Computed values

Hf2WCo3AlGe2 in Pm was studied in PBEsol, where its mean Hf-site bond distance (CN = 15) equals 2.929 Å.